compound  space group  system  functional  theoretical bandgap energy [eV]
InGa6PN3Sb3  Cm  -  DFT-PBEsol  0.00
HfSnS4  No. 26  nanosheet, 2L  HSE06+D3  1.23